Relaxed structures from a DFT study of the reaction O-AlMe(OH)* + H2O → O-Al(OH)2* + CH4 (co-reactant's ligand exchange; following O-H* + AlMe3 → O-AlMe2* + CH4 and then O-AlMe2* + H2O → O-AlMe(OH)* + CH4; the grafted Al is bonded to one O and one OH of the surface) on α-cristobalite SiO2(101) with 4.9 single silanols per nm²

They can include metastable forms, forms that only their symmetry keeps from distorting, and reference structures, such as a clean host or a free molecule. Many lattices were held, and may come from another functional. Learned potentials proposed many of the starting structures, and made any amorphous part.

A slab (1 Al, 1 C, 19 H, 65 O and 32 Si atoms), relaxed in r2SCAN+rVV10 with the first 40 atoms held:
118
Lattice="12.8567 0 0 -2.0524 12.6918 0 0 0 25" pbc="T T F"
H 7.08 2.814 6
H 3.353 5.987 6
H -0.375 9.16 6
H 8.755 12.333 6
H 1.73 0.184 6.474
H 10.859 3.357 6.474
H 7.132 6.53 6.474
H 3.405 9.703 6.474
O 5.86 1.102 7.332
O 2.133 4.275 7.332
O 11.262 7.448 7.332
O 7.535 10.621 7.332
Si 6.589 2.542 7.355
Si 2.862 5.715 7.355
Si -0.866 8.888 7.355
Si 8.264 12.061 7.355
Si 2.254 0.295 7.843
O 9.267 0.518 7.774
Si 11.383 3.467 7.843
O 5.539 3.691 7.774
Si 7.656 6.64 7.843
O 1.812 6.864 7.774
Si 3.929 9.813 7.843
O 10.941 10.037 7.774
O 0 2.816 7.898
O 9.129 5.989 7.898
O 5.402 9.162 7.898
O 1.675 12.335 7.898
Si 5.232 0.017 8.345
O 2.383 1.84 8.29
Si 1.505 3.19 8.345
O 11.512 5.013 8.29
Si 10.634 6.363 8.345
O 7.785 8.186 8.29
Si 6.907 9.536 8.345
O 4.058 11.358 8.29
O 7.806 2.577 8.414
O 4.078 5.75 8.414
O 0.351 8.923 8.414
O 9.481 12.096 8.414
Si 9.107 1.719 8.856
O 10.408 2.675 8.867
Si 5.378 4.895 8.856
O 6.682 5.849 8.865
Si 1.65 8.063 8.85
O 2.953 9.02 8.866
Si 10.782 11.236 8.856
O -0.775 12.196 8.864
O 5.216 0.67 9.82
O 1.517 3.834 9.821
O 10.649 7.005 9.824
O 6.938 10.19 9.819
O 1.453 7.455 10.332
O 8.921 1.147 10.364
O 5.191 4.348 10.365
O 10.604 10.653 10.353
O 0.039 2.191 11.244
O 9.182 5.347 11.24
O 5.445 8.525 11.196
Si 6.249 9.928 11.244
Si 4.514 0.461 11.259
Si 0.831 3.608 11.258
Si 9.966 6.767 11.261
O 1.672 11.744 11.256
O 3.55 1.698 11.613
O -0.191 4.824 11.566
O 8.944 7.977 11.583
O 5.219 11.136 11.569
Si 9.385 1.366 11.904
Si 5.638 4.571 11.908
Si 1.91 7.713 11.865
Si 11.065 10.874 11.895
O 3.384 7.109 12.139
O 10.852 0.775 12.192
O 7.108 3.961 12.175
O 2.039 9.285 12.17
O -0.33 10.269 12.186
O -1.692 12.447 12.242
O 9.461 2.928 12.291
O 5.768 6.141 12.29
O 5.724 0.47 12.351
Si 12.413 1.143 12.393
O 1.976 3.651 12.394
Si 8.659 4.326 12.393
O 11.117 6.795 12.398
Si 4.923 7.512 12.36
O 7.387 9.955 12.392
Si 1.227 10.67 12.41
Si -0.409 5.933 12.731
Si 8.721 9.096 12.738
Si 4.979 12.296 12.655
O 8.322 0.546 12.836
Si 3.302 2.803 12.79
O 4.575 3.808 12.849
O 0.856 6.938 12.821
O 9.983 10.1 12.825
O 8.913 5.022 13.847
O 5.152 8.28 13.792
O 1.602 11.267 13.832
O -0.17 1.815 13.85
O -0.753 5.196 14.143
O 4.557 11.489 14.078
H 0.75 1.779 14.162
O 2.947 2.127 14.204
H 9.828 4.986 14.165
H 6.045 8.191 14.16
O 8.365 8.369 14.152
H 4.914 10.585 14.162
H -0.337 4.342 14.314
H 8.731 7.488 14.303
H 3.625 1.557 14.669
Al 2.818 11.599 15.014
O 4.748 0.61 15.357
H 3.333 9.303 16.014
H 5.178 1.009 16.114
C 3.126 10.299 16.421
H 2.248 10.192 17.067
H 3.967 10.56 17.073

A slab (1 Al, 1 C, 19 H, 65 O and 32 Si atoms), relaxed in r2SCAN+rVV10 with the first 40 atoms held:
118
Lattice="12.8567 0 0 -2.0524 12.6918 0 0 0 25" pbc="T T F"
H 7.08 2.814 6
H 3.353 5.987 6
H -0.375 9.16 6
H 8.755 12.333 6
H 1.73 0.184 6.474
H 10.859 3.357 6.474
H 7.132 6.53 6.474
H 3.405 9.703 6.474
O 5.86 1.102 7.332
O 2.133 4.275 7.332
O 11.262 7.448 7.332
O 7.535 10.621 7.332
Si 6.589 2.542 7.355
Si 2.862 5.715 7.355
Si -0.866 8.888 7.355
Si 8.264 12.061 7.355
Si 2.254 0.295 7.843
O 9.267 0.518 7.774
Si 11.383 3.467 7.843
O 5.539 3.691 7.774
Si 7.656 6.64 7.843
O 1.812 6.864 7.774
Si 3.929 9.813 7.843
O 10.941 10.037 7.774
O 0 2.816 7.898
O 9.129 5.989 7.898
O 5.402 9.162 7.898
O 1.675 12.335 7.898
Si 5.232 0.017 8.345
O 2.383 1.84 8.29
Si 1.505 3.19 8.345
O 11.512 5.013 8.29
Si 10.634 6.363 8.345
O 7.785 8.186 8.29
Si 6.907 9.536 8.345
O 4.058 11.358 8.29
O 7.806 2.577 8.414
O 4.078 5.75 8.414
O 0.351 8.923 8.414
O 9.481 12.096 8.414
Si 1.644 8.062 8.846
Si 9.107 1.72 8.857
O 10.408 2.675 8.867
Si 5.377 4.895 8.857
O 6.682 5.849 8.866
O 2.954 9.014 8.868
Si 10.784 11.237 8.854
O -0.775 12.198 8.863
O 5.229 0.672 9.82
O 1.534 3.838 9.819
O 10.652 7.006 9.823
O 6.949 10.154 9.836
O 1.395 7.451 10.317
O 8.926 1.155 10.368
O 5.183 4.36 10.371
O 10.617 10.656 10.35
O 0.065 2.173 11.22
O 9.201 5.339 11.237
O 1.742 11.688 11.236
Si 4.546 0.425 11.26
Si 0.854 3.589 11.255
Si 9.985 6.761 11.266
O 5.471 8.51 11.265
Si 6.302 9.899 11.285
O 3.556 1.636 11.636
O -0.175 4.793 11.575
O 8.966 7.966 11.606
O 5.276 11.116 11.603
Si 1.9 7.665 11.837
Si 9.407 1.369 11.904
Si 5.638 4.55 11.916
Si -1.755 10.877 11.885
O 3.37 7.01 12.005
O 7.117 3.951 12.147
O 10.877 0.775 12.173
O 2.066 9.227 12.18
O -0.292 10.26 12.153
O -1.651 12.449 12.238
O 9.478 2.93 12.301
O 5.758 0.448 12.35
Si 12.439 1.136 12.378
O 2 3.615 12.39
Si 8.664 4.323 12.386
O 5.74 6.109 12.361
O 11.144 6.773 12.392
Si 4.874 7.471 12.351
O 7.435 9.912 12.433
Si 1.269 10.627 12.391
Si -0.397 5.9 12.739
Si 5.02 12.289 12.667
O 8.353 0.55 12.847
Si 3.315 2.757 12.797
O 0.877 6.897 12.83
Si 8.793 9.078 12.781
O 10.024 10.122 12.823
O 4.597 3.751 12.853
O -0.154 1.823 13.832
O 8.871 5.031 13.841
O 4.981 8.286 13.771
O 1.64 11.234 13.811
O -0.738 5.16 14.149
O 4.6 11.498 14.102
H 0.76 1.776 14.157
O 2.954 2.098 14.219
H 9.782 5.049 14.173
H 8.537 7.412 14.238
O 8.653 8.369 14.226
H 4.997 10.614 14.204
H -0.382 4.273 14.281
H 4.784 7.81 14.582
H 3.619 1.515 14.684
Al 2.847 11.557 15.002
O 4.737 0.552 15.392
H 3.124 9.201 15.938
H 5.177 0.952 16.143
C 3.139 10.208 16.372
H 4.086 10.319 16.912
H 2.344 10.221 17.125

A slab (1 Al, 1 C, 19 H, 65 O and 32 Si atoms), relaxed in r2SCAN+rVV10 with the first 40 atoms held:
118
Lattice="12.8567 0 0 -2.0524 12.6918 0 0 0 25" pbc="T T F"
H 7.08 2.814 6
H 3.353 5.987 6
H -0.375 9.16 6
H 8.755 12.333 6
H 1.73 0.184 6.474
H 10.859 3.357 6.474
H 7.132 6.53 6.474
H 3.405 9.703 6.474
O 5.86 1.102 7.332
O 2.133 4.275 7.332
O 11.262 7.448 7.332
O 7.535 10.621 7.332
Si 6.589 2.542 7.355
Si 2.862 5.715 7.355
Si -0.866 8.888 7.355
Si 8.264 12.061 7.355
Si 2.254 0.295 7.843
O 9.267 0.518 7.774
Si 11.383 3.467 7.843
O 5.539 3.691 7.774
Si 7.656 6.64 7.843
O 1.812 6.864 7.774
Si 3.929 9.813 7.843
O 10.941 10.037 7.774
O 0 2.816 7.898
O 9.129 5.989 7.898
O 5.402 9.162 7.898
O 1.675 12.335 7.898
Si 5.232 0.017 8.345
O 2.383 1.84 8.29
Si 1.505 3.19 8.345
O 11.512 5.013 8.29
Si 10.634 6.363 8.345
O 7.785 8.186 8.29
Si 6.907 9.536 8.345
O 4.058 11.358 8.29
O 7.806 2.577 8.414
O 4.078 5.75 8.414
O 0.351 8.923 8.414
O 9.481 12.096 8.414
Si 1.651 8.063 8.85
Si 9.107 1.719 8.856
O 10.407 2.675 8.867
Si 5.379 4.895 8.855
O 6.682 5.85 8.865
O 2.954 9.021 8.866
Si 10.783 11.237 8.856
O -0.776 12.197 8.864
O 5.218 0.675 9.819
O 1.516 3.837 9.82
O 10.65 7.006 9.824
O 6.937 10.19 9.818
O 1.457 7.456 10.333
O 8.924 1.147 10.364
O 5.191 4.347 10.364
O 10.605 10.65 10.352
O 9.181 5.355 11.245
O 5.45 8.528 11.202
Si 6.252 9.931 11.246
Si 4.517 0.466 11.257
O 0.04 2.201 11.25
Si 0.833 3.617 11.26
Si 9.968 6.773 11.262
O 1.674 11.75 11.252
O 3.551 1.703 11.613
O -0.185 4.836 11.569
O 8.947 7.985 11.583
O 5.222 11.14 11.573
Si 9.39 1.369 11.903
Si 5.642 4.57 11.906
Si 1.916 7.719 11.864
Si 11.07 10.877 11.892
O 3.388 7.112 12.142
O 10.857 0.777 12.194
O 7.111 3.958 12.172
O 2.047 9.292 12.163
O -0.324 10.271 12.182
O -1.686 12.451 12.231
O 5.727 0.475 12.349
O 9.467 2.931 12.285
O 5.772 6.14 12.288
Si 12.418 1.145 12.394
O 1.981 3.661 12.393
Si 8.661 4.326 12.393
O 11.118 6.804 12.399
Si 4.928 7.511 12.364
O 7.392 9.963 12.392
Si 1.232 10.674 12.405
Si -0.405 5.945 12.732
Si 8.726 9.104 12.737
Si 4.983 12.303 12.655
O 8.325 0.552 12.837
Si 3.304 2.808 12.789
O 0.859 6.951 12.823
O 9.989 10.105 12.826
O 4.58 3.809 12.851
O 5.159 8.271 13.798
O 1.607 11.27 13.828
O -0.162 1.804 13.856
O 8.912 5.015 13.85
O -0.751 5.214 14.147
O 4.561 11.503 14.083
H 0.76 1.775 14.161
O 2.944 2.132 14.202
H 9.826 4.977 14.171
H 6.054 8.185 14.162
O 8.367 8.379 14.152
H 4.929 10.605 14.178
H -0.309 4.379 14.34
H 8.75 7.508 14.316
H 3.622 1.561 14.669
Al 2.819 11.607 15.013
O 4.742 0.618 15.356
H 3.396 9.329 16.022
H 5.178 1.02 16.108
C 3.125 10.312 16.424
H 2.224 10.16 17.027
H 3.923 10.607 17.115

A slab (1 Al, 1 C, 21 H, 66 O and 32 Si atoms), relaxed in r2SCAN+rVV10 with the first 40 atoms held:
121
Lattice="12.8567 0 0 -2.0524 12.6918 0 0 0 25" pbc="T T F"
H 7.08 2.814 6
H 3.353 5.987 6
H -0.375 9.16 6
H 8.755 12.333 6
H 1.73 0.184 6.474
H 10.859 3.357 6.474
H 7.132 6.53 6.474
H 3.405 9.703 6.474
O 5.86 1.102 7.332
O 2.133 4.275 7.332
O 11.262 7.448 7.332
O 7.535 10.621 7.332
Si 6.589 2.542 7.355
Si 2.862 5.715 7.355
Si -0.866 8.888 7.355
Si 8.264 12.061 7.355
Si 2.254 0.294 7.843
O 9.266 0.518 7.774
Si 11.383 3.467 7.843
O 5.539 3.691 7.774
Si 7.656 6.64 7.843
O 1.812 6.864 7.774
Si 3.929 9.813 7.843
O 10.942 10.037 7.774
O 0 2.816 7.898
O 9.129 5.989 7.898
O 5.402 9.162 7.898
O 1.675 12.335 7.898
Si 5.232 0.017 8.345
O 2.383 1.84 8.29
Si 1.505 3.19 8.345
O 11.512 5.013 8.29
Si 10.634 6.363 8.345
O 7.785 8.186 8.29
Si 6.907 9.536 8.345
O 4.058 11.358 8.29
O 7.806 2.577 8.414
O 4.078 5.75 8.414
O 0.351 8.923 8.414
O 9.48 12.096 8.414
Si 5.382 4.897 8.846
Si 10.772 11.235 8.847
Si 9.107 1.719 8.852
O 10.41 2.674 8.867
O 6.682 5.853 8.864
Si 1.65 8.065 8.857
O 2.953 9.022 8.865
O -0.775 12.185 8.87
O 5.23 0.633 9.841
O 1.542 3.786 9.848
O 10.682 7.016 9.817
O 6.93 10.199 9.817
O 5.22 4.324 10.345
O 10.487 10.633 10.316
O 8.917 1.147 10.352
O 1.475 7.485 10.356
O 9.301 5.275 11.198
O 5.498 8.509 11.202
Si 4.602 0.396 11.311
O 0.134 2.108 11.312
Si 0.909 3.529 11.309
Si 10.034 6.718 11.256
Si 6.293 9.916 11.266
O 1.773 11.675 11.333
O -0.117 4.734 11.64
O 8.969 7.877 11.611
O 3.613 1.618 11.688
O 5.267 11.1 11.668
Si 11.069 10.764 11.818
Si 9.451 1.325 11.872
Si 5.741 4.558 11.86
Si 1.964 7.689 11.89
O -0.32 10.107 11.858
O 10.911 0.675 12.061
O 7.206 3.925 12.096
O 3.446 7.08 12.111
O 5.86 6.122 12.238
O -1.633 12.315 12.242
O 9.577 2.882 12.286
Si 4.987 7.477 12.35
O 2.065 9.244 12.296
O 5.808 0.443 12.4
Si 12.46 1.011 12.388
O 2.068 3.567 12.445
Si 8.757 4.27 12.355
O 11.198 6.753 12.379
O 7.47 9.913 12.375
Si 1.146 10.581 12.372
Si 8.766 9.017 12.745
O 8.404 0.552 12.839
Si 3.443 2.789 12.801
O 4.693 3.804 12.819
Si -0.344 5.887 12.755
O 0.935 6.87 12.839
O 10.066 9.977 12.823
Si 5.07 12.271 12.76
O 8.97 4.991 13.805
O 5.202 8.183 13.807
O 1.098 11.178 13.834
O -0.169 1.6 13.882
H 9.876 4.954 14.15
O -0.719 5.201 14.187
H 6.107 8.142 14.152
O 8.397 8.311 14.167
O 4.767 11.632 14.244
O 3.413 2.192 14.311
H 8.718 7.409 14.297
H 4.881 10.676 14.335
H 0.452 1.085 14.44
H -0.264 4.383 14.415
H 2.636 1.685 14.659
H 4.485 1.002 14.998
H 3.387 12.403 15.069
O 1.834 0.427 15.438
Al 0.998 11.809 15.423
O 4.641 0.14 15.465
H 1.509 0.663 16.312
H 0.099 9.909 16.855
H 1.851 9.945 16.937
C 0.96 10.582 16.921
H 0.908 11.076 17.897

A slab (1 Al, 1 C, 21 H, 66 O and 32 Si atoms), relaxed in r2SCAN+rVV10 with the first 40 atoms held:
121
Lattice="12.8567 0 0 -2.0524 12.6918 0 0 0 25" pbc="T T F"
H 7.08 2.814 6
H 3.353 5.987 6
H -0.375 9.16 6
H 8.755 12.333 6
H 1.73 0.184 6.474
H 10.859 3.357 6.474
H 7.132 6.53 6.474
H 3.405 9.703 6.474
O 5.86 1.102 7.332
O 2.133 4.275 7.332
O 11.262 7.448 7.332
O 7.535 10.621 7.332
Si 6.589 2.542 7.355
Si 2.862 5.715 7.355
Si -0.866 8.888 7.355
Si 8.264 12.061 7.355
Si 2.254 0.294 7.843
O 9.266 0.518 7.774
Si 11.383 3.467 7.843
O 5.539 3.691 7.774
Si 7.656 6.64 7.843
O 1.812 6.864 7.774
Si 3.929 9.813 7.843
O 10.942 10.037 7.774
O 0 2.816 7.898
O 9.129 5.989 7.898
O 5.402 9.162 7.898
O 1.675 12.335 7.898
Si 5.232 0.017 8.345
O 2.383 1.84 8.29
Si 1.505 3.19 8.345
O 11.512 5.013 8.29
Si 10.634 6.363 8.345
O 7.785 8.186 8.29
Si 6.907 9.536 8.345
O 4.058 11.358 8.29
O 7.806 2.577 8.414
O 4.078 5.75 8.414
O 0.351 8.923 8.414
O 9.48 12.096 8.414
Si 10.773 11.237 8.847
Si 9.108 1.719 8.855
O 10.41 2.678 8.864
Si 5.379 4.892 8.85
O 6.682 5.847 8.868
Si 1.649 8.068 8.862
O 2.958 9.015 8.865
O -0.776 12.191 8.869
O 5.312 0.673 9.813
O 1.522 3.794 9.844
O 10.678 7.016 9.817
O 6.888 10.158 9.84
O 5.187 4.303 10.347
O 10.507 10.653 10.326
O 8.945 1.148 10.355
O 1.446 7.533 10.375
O 1.837 11.6 11.114
Si 4.641 0.332 11.232
O 9.246 5.315 11.194
O 0.069 2.15 11.326
Si 0.866 3.553 11.292
Si 10.003 6.746 11.25
Si 6.288 9.936 11.325
O 5.518 8.51 11.36
O 3.566 1.517 11.551
O 8.963 7.926 11.596
O -0.114 4.776 11.651
O 5.291 11.141 11.717
Si 11.073 10.806 11.832
Si 9.421 1.354 11.892
Si 5.699 4.505 11.871
Si 1.931 7.731 11.916
O -0.302 10.186 11.896
O 7.178 3.913 12.098
O 3.393 7.082 12.109
O 10.88 0.71 12.156
O 9.572 2.925 12.261
Si 8.725 4.294 12.346
O 5.748 6.052 12.289
Si 1.195 10.663 12.294
O -1.656 12.364 12.255
O 5.742 0.405 12.405
Si 12.434 1.051 12.421
O 2.069 3.544 12.398
O 11.159 6.767 12.382
Si 4.93 7.447 12.439
O 2.037 9.281 12.357
O 7.501 9.96 12.397
Si 3.404 2.682 12.633
O 8.34 0.633 12.839
O 4.681 3.631 12.807
Si -0.376 5.924 12.767
Si 8.783 9.047 12.758
O 10.088 10.006 12.834
Si 5.04 12.286 12.846
O 0.888 6.92 12.861
O 1.23 11.528 13.627
O 8.921 5.015 13.799
O -0.084 1.676 13.89
O 5.035 8.012 13.947
O 3.094 1.865 14.088
H 9.824 4.996 14.149
O -0.75 5.215 14.19
H 8.652 7.378 14.239
O 8.479 8.325 14.18
H 5.873 8.368 14.263
O 4.836 11.651 14.302
H -0.358 4.356 14.379
H 0.345 1.073 14.538
H 2.257 2.172 14.479
Al 3.24 0.074 14.793
H 4.087 11.979 14.846
H 1.209 8.8 15.284
H 2.907 9.334 15.282
O 1.692 0.327 15.556
O 4.726 0.031 15.657
C 2.038 9.137 15.908
H -0.723 12.394 16.184
H 4.956 0.641 16.357
H 1.758 10.051 16.434
H 2.28 8.365 16.638

A slab (1 Al, 1 C, 21 H, 66 O and 32 Si atoms), relaxed in r2SCAN+rVV10 with the first 40 atoms held:
121
Lattice="12.8567 0 0 -2.0524 12.6918 0 0 0 25" pbc="T T F"
H 7.08 2.814 6
H 3.353 5.987 6
H -0.375 9.16 6
H 8.755 12.333 6
H 1.73 0.184 6.474
H 10.859 3.357 6.474
H 7.132 6.53 6.474
H 3.405 9.703 6.474
O 5.86 1.102 7.332
O 2.133 4.275 7.332
O 11.262 7.448 7.332
O 7.535 10.621 7.332
Si 6.589 2.542 7.355
Si 2.862 5.715 7.355
Si -0.866 8.888 7.355
Si 8.264 12.061 7.355
Si 2.254 0.295 7.843
O 9.267 0.518 7.774
Si 11.383 3.467 7.843
O 5.539 3.691 7.774
Si 7.656 6.64 7.843
O 1.812 6.864 7.774
Si 3.929 9.813 7.843
O 10.941 10.037 7.774
O 0 2.816 7.898
O 9.129 5.989 7.898
O 5.402 9.162 7.898
O 1.675 12.335 7.898
Si 5.232 0.017 8.345
O 2.383 1.84 8.29
Si 1.505 3.19 8.345
O 11.512 5.013 8.29
Si 10.634 6.363 8.345
O 7.785 8.186 8.29
Si 6.907 9.536 8.345
O 4.058 11.358 8.29
O 7.806 2.577 8.414
O 4.078 5.75 8.414
O 0.351 8.923 8.414
O 9.481 12.096 8.414
Si 5.383 4.897 8.845
Si 10.772 11.235 8.847
Si 9.106 1.719 8.852
O 10.41 2.674 8.866
O 6.683 5.853 8.864
Si 1.651 8.065 8.857
O 2.954 9.022 8.865
O -0.775 12.185 8.87
O 5.227 0.628 9.843
O 1.545 3.788 9.846
O 10.685 7.015 9.817
O 6.93 10.198 9.817
O 5.222 4.327 10.346
O 10.488 10.638 10.318
O 8.913 1.148 10.352
O 1.474 7.483 10.354
O 9.302 5.275 11.198
O 5.492 8.511 11.202
Si 4.604 0.398 11.316
O 0.138 2.106 11.306
Si 0.91 3.528 11.306
Si 10.036 6.718 11.256
Si 6.291 9.917 11.265
O 1.771 11.679 11.352
O -0.119 4.731 11.634
O 8.971 7.878 11.608
O 3.615 1.622 11.688
O 5.268 11.103 11.664
Si 11.068 10.766 11.821
Si 9.451 1.327 11.871
Si 5.741 4.563 11.861
Si 1.962 7.687 11.889
O -0.321 10.11 11.861
O 10.912 0.678 12.055
O 7.206 3.931 12.101
O 3.444 7.078 12.11
O 5.859 6.127 12.242
O -1.634 12.318 12.249
O 9.576 2.883 12.287
O 2.063 9.243 12.293
O 5.813 0.448 12.401
Si 12.459 1.014 12.386
O 2.068 3.569 12.442
Si 8.758 4.273 12.356
O 11.199 6.75 12.38
Si 4.983 7.48 12.351
O 7.466 9.909 12.375
Si 1.144 10.579 12.383
Si 8.764 9.016 12.744
O 8.408 0.552 12.841
Si 3.443 2.792 12.801
O 4.692 3.808 12.819
Si -0.344 5.882 12.753
O 0.934 6.865 12.837
O 10.061 9.979 12.822
Si 5.074 12.272 12.759
O 8.976 4.994 13.805
O 5.193 8.192 13.807
O -0.173 1.614 13.877
O 1.095 11.157 13.853
H 9.882 4.957 14.149
O -0.716 5.186 14.182
H 6.099 8.161 14.15
O 8.397 8.303 14.163
O 4.773 11.627 14.241
O 3.412 2.197 14.311
H 8.707 7.397 14.284
H 4.862 10.668 14.319
H 0.445 1.1 14.439
H -0.288 4.346 14.384
H 2.636 1.687 14.661
H 4.485 1.01 14.987
H 3.388 12.41 15.06
O 1.834 0.432 15.434
Al 1.001 11.815 15.431
O 4.643 0.148 15.454
H 1.512 0.668 16.309
H 1.805 9.93 16.956
H 0.056 10.046 17.014
C 0.973 10.643 16.974
H 1.045 11.186 17.922

A slab (1 Al, 1 C, 21 H, 66 O and 32 Si atoms), relaxed in r2SCAN+rVV10 with the first 40 atoms held:
121
Lattice="12.8567 0 0 -2.0524 12.6918 0 0 0 25" pbc="T T F"
H 7.08 2.814 6
H 3.353 5.987 6
H -0.375 9.16 6
H 8.755 12.333 6
H 1.73 0.184 6.474
H 10.859 3.357 6.474
H 7.132 6.53 6.474
H 3.405 9.703 6.474
O 5.86 1.102 7.332
O 2.133 4.275 7.332
O 11.262 7.448 7.332
O 7.535 10.621 7.332
Si 6.589 2.542 7.355
Si 2.862 5.715 7.355
Si -0.866 8.888 7.355
Si 8.264 12.061 7.355
Si 2.254 0.295 7.843
O 9.267 0.518 7.774
Si 11.383 3.467 7.843
O 5.539 3.691 7.774
Si 7.656 6.64 7.843
O 1.812 6.864 7.774
Si 3.929 9.813 7.843
O 10.941 10.037 7.774
O 0 2.816 7.898
O 9.129 5.989 7.898
O 5.402 9.162 7.898
O 1.675 12.335 7.898
Si 5.232 0.017 8.345
O 2.383 1.84 8.29
Si 1.505 3.19 8.345
O 11.512 5.013 8.29
Si 10.634 6.363 8.345
O 7.785 8.186 8.29
Si 6.907 9.536 8.345
O 4.058 11.358 8.29
O 7.806 2.577 8.414
O 4.078 5.75 8.414
O 0.351 8.923 8.414
O 9.481 12.096 8.414
Si 9.11 1.722 8.846
Si 1.647 8.065 8.85
O 10.409 2.679 8.863
Si 5.379 4.892 8.853
O 6.679 5.852 8.865
O 2.956 9.015 8.87
Si 10.776 11.236 8.85
O -0.772 12.186 8.868
O 5.249 0.637 9.832
O 1.568 3.827 9.827
O 10.692 7.018 9.814
O 6.878 10.162 9.843
O 8.955 1.142 10.344
O 1.423 7.471 10.336
O 10.518 10.658 10.334
O 5.208 4.315 10.353
O 0.217 2.073 11.215
O 9.235 5.324 11.176
Si 10.03 6.732 11.249
Si 4.642 0.375 11.303
Si 0.94 3.52 11.278
Si 6.316 9.925 11.339
O 1.872 11.62 11.333
O 5.526 8.509 11.366
O -0.125 4.684 11.628
O 9.008 7.922 11.608
O 3.599 1.556 11.657
Si 9.506 1.378 11.85
Si -1.739 10.79 11.833
O 5.319 11.114 11.798
Si 5.715 4.491 11.882
Si 1.939 7.63 11.859
O -0.268 10.139 11.862
O 3.417 6.993 12.01
O 10.966 0.738 12.073
O 7.199 3.892 12.097
O 9.625 2.945 12.216
Si 8.743 4.291 12.329
O 5.816 6.056 12.293
O 2.084 9.173 12.303
O -1.592 12.341 12.268
O 5.855 0.487 12.37
Si 12.522 1.049 12.353
O 2.09 3.556 12.417
O 11.193 6.709 12.373
Si 4.928 7.399 12.382
O 7.537 9.946 12.395
Si 1.215 10.55 12.374
Si -0.358 5.832 12.746
O 8.466 0.636 12.83
Si 3.411 2.694 12.799
O 4.692 3.686 12.837
O 0.924 6.817 12.828
Si 8.824 9.041 12.766
O 10.129 9.995 12.841
Si 5.127 12.364 12.808
O -0.122 1.744 13.814
O 8.96 4.994 13.787
O 1.215 11.126 13.849
O 4.934 7.995 13.912
H 9.865 4.948 14.132
H 0.773 1.676 14.178
O 3.099 2.034 14.246
O -0.724 5.134 14.173
O 8.48 8.317 14.181
H -0.369 4.25 14.328
H 8.762 7.399 14.277
H 5.805 8.103 14.317
O 4.881 11.855 14.34
H 3.697 1.358 14.618
H 3.516 9.106 14.849
H 4.166 10.54 14.848
H 4.18 12.379 14.824
O 3.431 9.985 15.258
Al 1.888 11.063 15.432
O 2.692 12.649 15.586
H 4.875 0.319 16.466
H 0.649 9.313 16.806
C 0.831 10.39 16.908
H -0.154 10.866 16.957
H 1.309 10.535 17.883

A slab (1 Al, 1 C, 21 H, 66 O and 32 Si atoms), relaxed in r2SCAN+rVV10 with the first 40 atoms held:
121
Lattice="12.8567 0 0 -2.0524 12.6918 0 0 0 25" pbc="T T F"
H 7.08 2.814 6
H 3.353 5.987 6
H -0.375 9.16 6
H 8.755 12.333 6
H 1.73 0.184 6.474
H 10.859 3.357 6.474
H 7.132 6.53 6.474
H 3.405 9.703 6.474
O 5.86 1.102 7.332
O 2.133 4.275 7.332
O 11.262 7.448 7.332
O 7.535 10.621 7.332
Si 6.589 2.542 7.355
Si 2.862 5.715 7.355
Si -0.866 8.888 7.355
Si 8.264 12.061 7.355
Si 2.254 0.295 7.843
O 9.267 0.518 7.774
Si 11.383 3.467 7.843
O 5.539 3.691 7.774
Si 7.656 6.64 7.843
O 1.812 6.864 7.774
Si 3.929 9.813 7.843
O 10.941 10.037 7.774
O 0 2.816 7.898
O 9.129 5.989 7.898
O 5.402 9.162 7.898
O 1.675 12.335 7.898
Si 5.232 0.017 8.345
O 2.383 1.84 8.29
Si 1.505 3.19 8.345
O 11.512 5.013 8.29
Si 10.634 6.363 8.345
O 7.785 8.186 8.29
Si 6.907 9.536 8.345
O 4.058 11.358 8.29
O 7.806 2.577 8.414
O 4.078 5.75 8.414
O 0.351 8.923 8.414
O 9.481 12.096 8.414
Si 9.111 1.722 8.846
Si 1.647 8.065 8.85
Si 10.775 11.236 8.85
O 10.409 2.68 8.864
Si 5.379 4.892 8.854
O 6.68 5.851 8.865
O 2.955 9.015 8.869
O -0.773 12.186 8.869
O 5.251 0.641 9.83
O 1.564 3.824 9.829
O 10.692 7.016 9.815
O 6.88 10.162 9.843
O 8.958 1.143 10.346
O 1.424 7.473 10.337
O 10.512 10.657 10.332
O 5.207 4.316 10.355
O 0.218 2.069 11.222
O 9.241 5.316 11.177
Si 4.64 0.371 11.298
Si 0.941 3.517 11.281
Si 10.032 6.727 11.25
Si 6.319 9.919 11.337
O 1.872 11.615 11.315
O 5.534 8.5 11.362
O -0.125 4.68 11.637
O 9.006 7.914 11.609
O 3.597 1.549 11.661
O -0.27 10.134 11.849
Si -1.742 10.785 11.829
O 5.316 11.102 11.798
Si 9.505 1.372 11.853
Si 5.715 4.489 11.884
Si 1.94 7.631 11.86
O 3.419 6.997 12.011
O 10.966 0.735 12.08
O 7.201 3.891 12.093
O 9.623 2.939 12.226
Si 8.743 4.288 12.331
O 5.813 6.052 12.3
O 2.082 9.175 12.307
O -1.593 12.334 12.267
O 5.852 0.476 12.368
Si 12.523 1.044 12.358
O 2.093 3.553 12.417
O 11.194 6.706 12.375
Si 4.93 7.399 12.384
O 7.54 9.943 12.394
Si 1.211 10.552 12.359
O 8.464 0.625 12.829
Si 3.412 2.69 12.801
O 4.696 3.677 12.838
Si -0.355 5.832 12.751
O 0.927 6.818 12.829
Si 8.824 9.036 12.765
O 10.132 9.986 12.839
Si 5.124 12.353 12.806
O -0.116 1.728 13.823
O 8.955 4.993 13.789
O 1.204 11.146 13.827
O 4.935 8.004 13.909
H 9.859 4.949 14.136
H 0.785 1.667 14.176
O 3.1 2.032 14.249
O -0.718 5.142 14.184
O 8.478 8.315 14.181
H -0.356 4.262 14.344
H 8.757 7.396 14.28
H 5.805 8.125 14.311
O 4.872 11.842 14.338
H 3.699 1.356 14.621
H 4.184 12.381 14.819
H 3.454 9.119 14.861
H 4.13 10.539 14.855
O 3.387 9.999 15.269
Al 1.855 11.1 15.418
O 2.678 12.674 15.572
H 4.849 0.349 16.451
H 0.383 9.465 16.7
C 0.747 10.483 16.88
H -0.142 11.111 17.005
H 1.267 10.465 17.843
